crystal & symmetry & theory & result \\
\hline
triclinic C10H10Cl10Cu3N2 & P-1, no. 2 & r2SCAN+rVV10 & EFG V_zz (N) 1.94 ×10²¹ V/m²; nitrogen electric field gradient (EFG) asymmetry parameter 0.18; modulus of the nitrogen nuclear quadrupole coupling e²Qq/h 0.959 MHz; max. NQR freq. (N) 0.763 MHz \\
orthorhombic O7SrV3 & Pmmn, no. 59 & r2SCAN+U & EFG V_zz (Sr) -7.17 ×10²¹ V/m²; strontium electric field gradient (EFG) asymmetry parameter 0.87; modulus of the strontium nuclear quadrupole coupling e²Qq/h 52.9 MHz; max. NQR freq. (Sr) 8.24 MHz \\
orthorhombic AlLaTe3 & Pnma, no. 62 & r2SCAN+rVV10 & EFG V_zz (La) -4.55 ×10²¹ V/m²; lanthanum electric field gradient (EFG) asymmetry parameter 0.46; modulus of the lanthanum nuclear quadrupole coupling e²Qq/h 22.7 MHz; max. NQR freq. (La) 4.75 MHz; EFG V_zz (Al) 2.11 ×10²¹ V/m²; aluminum electric field gradient (EFG) asymmetry parameter 0.23 \\
monoclinic CaCrLaO6Ta & Pc, no. 7 & r2SCAN+U & EFG V_zz (Ca) 1.91 ×10²¹ V/m²; calcium electric field gradient (EFG) asymmetry parameter 0.79; modulus of the calcium nuclear quadrupole coupling e²Qq/h 1.88 MHz; max. NQR freq. (Ca) 0.377 MHz; EFG V_zz (La) -10.3 ×10²¹ V/m²; lanthanum electric field gradient (EFG) asymmetry parameter 0.81 \\
monoclinic CuNa3Sb3 & C2/m, no. 12 & r2SCAN+rVV10 & EFG V_zz (Cu) 1.32 ×10²¹ V/m²; copper electric field gradient (EFG) asymmetry parameter 0.99; modulus of the copper nuclear quadrupole coupling e²Qq/h 7.01 MHz; max. NQR freq. (Cu) 4.04 MHz \\
NdNiGa2 & Cmmm & r2SCAN & EFG V_zz (Ni) -2.84 ×10²¹ V/m²; nickel electric field gradient (EFG) asymmetry parameter 0.11; modulus of the nickel nuclear quadrupole coupling e²Qq/h 11.1 MHz; max. NQR freq. (Ni) 5.57 MHz \\
rhombohedral Nb3S8V & R-3m, no. 166 & r2SCAN+rVV10 & EFG V_zz (Nb) -6.50 ×10²¹ V/m²; niobium electric field gradient (EFG) asymmetry parameter 0.09; modulus of the niobium nuclear quadrupole coupling e²Qq/h 50.3 MHz; max. NQR freq. (Nb) 8.38 MHz; EFG V_zz (V) -2.33 ×10²¹ V/m²; vanadium electric field gradient (EFG) asymmetry parameter 0.52 \\
triclinic C18H8B2N4O4 & P-1, no. 2 & r2SCAN+rVV10 & EFG V_zz (B) 2.85 ×10²¹ V/m²; boron electric field gradient (EFG) asymmetry parameter 0.85; modulus of the boron nuclear quadrupole coupling e²Qq/h 2.79 MHz; max. NQR freq. (B) 1.56 MHz \\
tetragonal LaRhSr2 & P4/nmm, no. 129 & r2SCAN & EFG V_zz (La) 3.27 ×10²¹ V/m²; lanthanum electric field gradient (EFG) asymmetry parameter 0.00; modulus of the lanthanum nuclear quadrupole coupling e²Qq/h 16.3 MHz; max. NQR freq. (La) 3.49 MHz; EFG V_zz (Rh) 0.78 ×10²¹ V/m²; rhodium electric field gradient (EFG) asymmetry parameter 0.00 \\
triclinic C6H6KLiO7 & P-1, no. 2 & r2SCAN+rVV10 & EFG V_zz (K) -1.67 ×10²¹ V/m²; potassium electric field gradient (EFG) asymmetry parameter 0.58; modulus of the potassium nuclear quadrupole coupling e²Qq/h 2.43 MHz; max. NQR freq. (K) 1.28 MHz; EFG V_zz (Li) 0.108 ×10²¹ V/m²; lithium electric field gradient (EFG) asymmetry parameter 0.17 \\
MgSiO3 & Pbcn & r2SCAN & EFG V_zz (Si) -4.05 ×10²¹ V/m²; silicon electric field gradient (EFG) asymmetry parameter 0.43 \\
rhombohedral CoMn3W2 & R-3m, no. 166 & r2SCAN & EFG V_zz (W) -6.85 ×10²¹ V/m²; tungsten electric field gradient (EFG) asymmetry parameter 0.60; EFG V_zz (Mn) -2.54 ×10²¹ V/m²; manganese electric field gradient (EFG) asymmetry parameter 0.58; modulus of the manganese nuclear quadrupole coupling e²Qq/h 20.3 MHz; max. NQR freq. (Mn) 5.76 MHz \\
orthorhombic La5RhZn2 & Pbam, no. 55 & r2SCAN & EFG V_zz (Rh) 23.0 ×10²¹ V/m²; rhodium electric field gradient (EFG) asymmetry parameter 0.26; EFG V_zz (Zn) 3.40 ×10²¹ V/m²; zinc electric field gradient (EFG) asymmetry parameter 0.25; modulus of the zinc nuclear quadrupole coupling e²Qq/h 10.0 MHz; max. NQR freq. (Zn) 2.97 MHz \\
AgTi4Se8 & R-3m & r2SCAN & EFG V_zz (Ag) -1.89 ×10²¹ V/m²; silver electric field gradient (EFG) asymmetry parameter 0.00 \\
orthorhombic OP3Sr6 & Cmc2_1, no. 36 & r2SCAN+rVV10 & EFG V_zz (O) -1.21 ×10²¹ V/m²; oxygen electric field gradient (EFG) asymmetry parameter 0.03; modulus of the oxygen nuclear quadrupole coupling e²Qq/h 0.749 MHz; max. NQR freq. (O) 0.225 MHz \\
Li2TaNbIr2Al2 & P-4m2 & r2SCAN & EFG V_zz (Li) 0.00 ×10²¹ V/m²; EFG V_zz (Ta) 0.48 ×10²¹ V/m²; tantalum electric field gradient (EFG) asymmetry parameter 0.00; modulus of the tantalum nuclear quadrupole coupling e²Qq/h 37.1 MHz; max. NQR freq. (Ta) 7.96 MHz; EFG V_zz (Nb) -0.181 ×10²¹ V/m² \\